Computed values

Q: What does r2SCAN-D4//ωB97X-D3(BJ) give for the post-reaction complex for the gas-phase ligand metathesis ReF6 + AlCl3 → ReClF5 + AlCl2F (doublet spin state) (remark: not checked against measurements; strong spin-orbit coupling is left out)?
A: The H_rel (298 K, separated reactants as zero) is -78.8 kJ mol⁻¹.

Task: estimate the PBE0-D3(BJ)//ωB97X-D3(BJ) result for an intermediate of the gas-phase reaction Hf(MeCp)2(CH3)2 + HOSiH2OSiH2OH → Hf(OSiH2OSiH2OH)(MeCp)2(CH3) + CH4 (singlet, whose only reacting bonds are the old H-O and the new H-C; path: direct proton transfer from the second OH; second reactant: a molecular model of a pair of neighbouring silanols; surface modeled: silica) (remark: not checked against measurements).
Answer: H_rel (298 K, separated reactants as zero) -206.1 kJ mol⁻¹

Task: estimate the ωB97M-V//ωB97X-D3(BJ) result for the pre-reaction complex of the gas-phase insertion WBr5 + SiF2 → W(SiBrF2)Br4 (doublet spin state) (remark: not checked against measurements; strong spin-orbit coupling is left out).
Answer: H_rel (298 K, separated reactants as zero) -28.2 kJ mol⁻¹

Task: estimate the ωB97M-V//ωB97X-D3(BJ) result for an intermediate species in the vapor-phase ligand exchange of Zr(CH3)2Cl2 with Al(CH3)3 producing Zr(CH3)3Cl and Al(CH3)2Cl (S = 0, new bonds formed and old bonds not yet broken) (remark: not checked against measurements).
Answer: H_rel (298 K, separated reactants as zero) -57.5 kJ mol⁻¹